DFT results

With r²SCAN, we obtain for C14 Laves phase ScTc2 (P63/mmc) a crystal density of 7.95 g/cm3, an energy above the lowest-energy combination of other phases of -109 meV per atom, an atomization energy per atom of 5.84 eV/atom and a density of states at the Fermi energy of 1.04 per eV per atom. With r²SCAN, we obtain for Li2Cu9NiGa4S16 (No. 6) a modulus of rigidity of 24 GPa and a modulus of elasticity of 66 GPa. Calculations on MgTiO2F2 (Cmmm) with HSE yield a calculated E_gap of 4.46 eV. Calculations on Ag2Be6GaAlO10 (P-3m1) with Boltzmann equation in r2SCAN yield a r2SCAN BTE coherent share of κ_lat at room temperature of 0.80 %, a r2SCAN anisotropy ratio (max/min) of the lattice thermal conductivity κL at room temperature of 3.9, a minimum over directions of the r2SCAN lattice thermal conductivity (LTC) at room temperature of 18.0 W/(m·K), an average frequency-normalised phonon broadening at room temperature at the r2SCAN level of 0.6 % and an average κL at room temperature (BTE, r2SCAN) of 52.89 W/(m·K). With HSE06 with independent particles, we obtain for MnAl3Sb3Se (No. 25) (wavelength: 248) an α_HSE06(248 nm) of 135.50 per μm and an independent-particle optical dielectric constant from the HSE06 band structure of 8.38. Calculations on CuHgZnGaTe4 (No. 82) (temperature: 300) with Boltzmann equation in r2SCAN yield an average κL at room temperature (BTE, r2SCAN) of 2.62 W/(m·K), a lattice thermal conductivity along the least conductive direction at room temperature (BTE, r2SCAN) of 2.33 W/(m·K), a κL,max/κL,min at room temperature (r2SCAN, BTE) of 1.19, a mean relative phonon linewidth at room temperature (BTE, r2SCAN) of 2.09 % and a r2SCAN BTE coherent share of κ_lat at room temperature of 2.85 %. With r2SCAN+U, we obtain for Li2CuTiO4 (No. 12) a cell volume per atom of 9.8 Å3/atom. Experimentally, LiBr (NaCl structure, Fm-3m) has a shear modulus of 15.02 GPa (polycrystal, 298 K, Voigt-Reuss-Hill average of single-crystal constants, from single-crystal elastic constants) and a Young's modulus of 37.67 GPa (polycrystal, 298 K, Voigt-Reuss-Hill average of single-crystal constants, from single-crystal elastic constants). Calculations on wurtzite lithium bromide with r²SCAN yield a modulus of rigidity of 7 GPa and a modulus of elasticity of 19 GPa.